Computed values

r2SCAN gives tetragonal dimanganese arsenide in P4/nmm, No. 129 an enthalpy of formation of -0.4 eV atom⁻¹. HSE06 predicts that BeB2CN4 in P-6 has an enthalpy of formation of -1.0 eV atom⁻¹. LDA gives orthorhombic Lu2AgSi3 in Imm2, No. 44 an enthalpy of formation of -0.6 eV atom⁻¹. Measurements on CaTiSiO5 (sphene) find a formation enthalpy of -2603.3 kJ/mol (298 K). HSE06 predicts that CaTiSiO5 in C2/c has an enthalpy of formation of -3.2 eV atom⁻¹. r2SCAN+rVV10 predicts that orthorhombic BPH4 in P212121, No. 19 has an enthalpy of formation of -0.2 eV atom⁻¹. r2SCAN gives orthorhombic Si2As2O7 in Fdd2, No. 43 an enthalpy of formation of -2.2 eV atom⁻¹. r2SCAN+D4 gives rhombohedral PtAu4H in R-3m, No. 166 an enthalpy of formation of 0.0 eV atom⁻¹. r2SCAN predicts that CaPb5 in P4/mmm has an enthalpy of formation of -0.2 eV atom⁻¹.